Simulation summary

[r2SCAN] YSc3 (P-6m2): interband ε2 (0.5 eV) = 34, interband ε2 (0.75 eV) = 31, interband ε2 (1 eV) = 26, interband ε2 (1.25 eV) = 25, interband ε2 (1.5 eV) = 22, interband ε2 (2 eV) = 20
[r2SCAN] LaNiIn5 (P4/mmm): interband ε2 (0.5 eV) = 55, interband ε2 (0.75 eV) = 42, interband ε2 (1 eV) = 35, interband ε2 (1.25 eV) = 30, interband ε2 (1.5 eV) = 33, interband ε2 (2 eV) = 27
[r2SCAN] SrRhGa3 (I4mm): interband ε2 (0.5 eV) = 58, interband ε2 (0.75 eV) = 40, interband ε2 (1 eV) = 45, interband ε2 (1.25 eV) = 44, interband ε2 (1.5 eV) = 30, interband ε2 (2 eV) = 12
[r²SCAN+rVV10] Y8Sb3PTe4 (R-3m): interband ε2 (0.5 eV) = 10, interband ε2 (0.75 eV) = 7.8, interband ε2 (1 eV) = 6.5, interband ε2 (1.25 eV) = 3.4, interband ε2 (1.5 eV) = 2.9, interband ε2 (2 eV) = 4.6
[r2SCAN] Zr2Ir12Si7 (P-3): interband ε2 (3 eV) = 18, interband ε2 (5 eV) = 10
[r2SCAN] Pt5InAs (P4/mmm): interband ε2 (0.5 eV) = 13, interband ε2 (0.75 eV) = 23, interband ε2 (1 eV) = 37, interband ε2 (1.25 eV) = 51, interband ε2 (1.5 eV) = 49, interband ε2 (2 eV) = 34
[r2SCAN] LaNi2Ir (R-3m): interband ε2 (3 eV) = 16, interband ε2 (5 eV) = 7.2
[r2SCAN] Sr2Pd3Ge2 (C2/m): interband ε2 (0.5 eV) = 29, interband ε2 (0.75 eV) = 34, interband ε2 (1 eV) = 27, interband ε2 (1.25 eV) = 27, interband ε2 (1.5 eV) = 22, interband ε2 (2 eV) = 13